DFT results

Na2ScNpTe4 [P2/m] was studied in r2SCAN+rVV10, where its mean Bader basin volume (Na) equals 10.1 Å³, its mean Bader basin volume (Sc) equals 12.3 Å³, its mean Bader basin volume (Np) equals 23.2 Å³ and its mean Bader basin volume (Te) equals 47.3 Å³.
sodium tricyanomethanide [P1̄] was studied in r²SCAN, where its electrons per atom (filled shells, C 2p) equals 2.5, its band centre from the valence band top (filled shells, C 2p) equals -5.52 eV, its electrons per atom (filled shells, N 2p) equals 3.6 and its band centre from the valence band top (filled shells, N 2p) equals -3.78 eV.
Within r²SCAN, Sr₂MgF₆ [I4/mmm] is found to have an elastic constant (C11) of 162 GPa, an elastic constant (C12) of 25.2 GPa, an elastic constant (C13) of 48.4 GPa, an elastic constant (C33) of 92.7 GPa, an elastic constant (C44) of 27.2 GPa and an elastic constant (C66) of 30.5 GPa.
Within r2SCAN+rVV10, SrAsS₃ [P2₁/c] is found to have a volume of 24.9 Å³ per atom.
Within r²SCAN, RbKLi₂S₂ [P4mm] is found to have a field gradient Vzz (Rb) of 0.21 ×10²¹ V/m², a field gradient's asymmetry (Rb) of 0.00, a quadrupole coupling size (Rb) of 0.693 MHz, a highest NQR line (Rb) of 0.347 MHz, a field gradient Vzz (K) of 1.19 ×10²¹ V/m² and a field gradient's asymmetry (K) of 0.00.
K₂Cu₂AuI₆ [C2/m] was studied in r2SCAN+rVV10, where its states at Fermi level with spin-orbit coupling equals 0.22 per eV per atom.
Within r²SCAN, HgBeSe₂ [Pna2₁] is found to have an electron density of states mass of 0.16 m_e, an effective density of conduction states at 300 K of 1.6e+18 per cm³, a distance to the next conduction band of 0.50 eV, a hole mass of 0.89 m_e, a hole density of states mass of 1.2 m_e and an effective density of valence states at 300 K of 3.2e+19 per cm³.
Within r²SCAN, La5IrGe2 [Pnma] is found to have a nearest neighbours (La–Ir) of 2.77 Å and a nearest neighbours (La–Ge) of 3.17 Å.